{"compound": "the gas-phase ligand exchange MoHCp(CO)3 + AlCl3 → MoHCl(CO)3 + AlCpCl2", "method": "ωB97X-D3(BJ)", "Mo-C distance (reacting bond in the first reactant) [Å]": 2.31, "Mo-C Mayer bond order (reacting bond in the first reactant)": 1.96, "Hirshfeld charge on the Mo in the first reactant [e]": 0.30, "Al-Cl distance (reacting bond in the second reactant) [Å]": 2.07, "Al-Cl Mayer bond order (reacting bond in the second reactant)": 1.27, "Hirshfeld charge on the Al in the second reactant [e]": 0.54}